TaTi4C5 [R-3m], +1.5% uniaxial strain along [0001] by PET-MAD-S 1.6 (machine-learned potential) => cell volume per atom 10.5 Å³ per atom